Computed values

LiTaRuSi (F-43m), (110) surface, 10.6 Å film by r2SCAN → mean nearest-neighbor separation 2.523 Å, vertical distance between the film's topmost and bottommost nuclei 10.76 Å, min. internuclear distance 2.445 Å
La4CSe3 (P2/c, monoclinic), (010) facet, t_film = 8.4 Å by BLYP → electronic density of states near the Fermi level (within about 0.2 eV) 0.470 states/eV per atom
ordered ZnSe0.5Te0.5 (I-42d, tetragonal), (110) facet, t_film = 10.4 Å by WC → ionisation energy 5.4 eV
Ga3Al2N4P (Cm) by HSE06 → calculated largest spacing between adjacent energy levels near the Fermi level 1.264 eV, calculated HOMO-LUMO energy gap ΔEHL 1.264 eV
NiRh2Cs2S4, (110)-oriented slab, approximately 8 Å thick, indexed in the ordered unit cell, with O on the outermost S sites by PBEsol+DMFT → max. long-lived d moment (PM state) 0.385 μ_B, max. d-shell μ_inst 1.311 μ_B, mass enhancement factor 1.425
Cs3RbAu2P2 (Pm), neutral Au-on-Cs antisite (site 1 of 3), 32-atom cell by B3PW91 → calculated largest spacing between adjacent energy levels near the Fermi level 1.862 eV, calculated HOMO-LUMO energy gap ΔEHL 1.862 eV
Bi2ZnF8 (C2/m, monoclinic), (010) facet, t_film = 7.3 Å by PBEsol → surface energy 0.4 J/m2
MnPd3 (P63/mmc), neutral Pd-on-Mn antisite, 24-atom cell by r2SCAN → average displacement of first-nearest-neighbor atoms away from the defect site 0.007 Å, largest atomic shift in the host crystal 0.022 Å
Pt2CoFe (I4/mmm, tetragonal), (100) facet, t_film = 7.5 Å by r2SCAN (remark: doubtful: it includes the strain energy of another functional's geometry) → surface energy 2.3 J/m2
GaCu2PtSc4 (R-3m, rhombohedral), (10-10) facet, t_film = 6.6 Å by PBEsol → work function Φ 3.5 eV
CsBC4N4 (I41/a, tetragonal), neutral N-on-B antisite, 40 atoms per supercell by r2SCAN → average displacement of first-nearest-neighbor atoms away from the defect site 0.072 Å, largest atomic shift in the host crystal 1.002 Å
InCaO2Cl (C2/m, monoclinic), neutral O vacancy (next to 1 Ca and 3 In), 30-atom host supercell, chemical potentials taken from the elemental phases by r2SCAN+rVV10 → formation energy E_f 4.5 eV